Ba2Ga2Ti4O13 [C2/m, #12] was studied in r²SCAN+U, where its net magnetization equals 0.00 Bohr magnetons per atom.
Zr2AlB6 [P6/mmm, #191] was studied in r2SCAN, where its net magnetization equals 0.00 Bohr magnetons per atom.